First-principles data

1. BaZnMoF7 (space group P21/c): r²SCAN+U effective mass of electrons along the crystallographic b axis 0.58 m_e, electron mass 2° off the a-axis 0.59 m_e, effective electron mass at 2° to the ab-plane normal 0.69 m_e
2. tetragonal SnBa3O5 (space group I4/mcm, tetragonal): r2SCAN me* in the ab plane 0.52 m_e, electron effective mass along [001] 0.42 m_e
3. Tl2TiBr2F4 (space group I4/mmm): r2SCAN me* in the ab plane 12 m_e, electron effective mass along [001] 8.1 m_e
4. rhombohedral VRb3TeSe3 (space group R3m, rhombohedral): r²SCAN+rVV10 me* in the ab plane 1.8 m_e, electron effective mass along [001] 1.4 m_e
5. orthorhombic K2AsH (space group Cmcm, orthorhombic): r²SCAN+rVV10 electron effective mass along [001] 0.26 m_e, electron m* (∥ a) 0.26 m_e, effective mass of electrons along the crystallographic b axis 0.46 m_e
6. MgSb2Se4 (space group C2/m): r²SCAN+rVV10 electron effective mass along [001] 0.13 m_e, effective mass of electrons along the crystallographic b axis 0.16 m_e, electron effective mass perpendicular to the bc plane 0.42 m_e
7. trigonal PdNa2F6 (space group P321, trigonal): r2SCAN electron effective mass along [001] 39 m_e
8. trigonal C9H16O (space group P3_1, trigonal): r²SCAN+rVV10 electron effective mass along [001] 1.4 m_e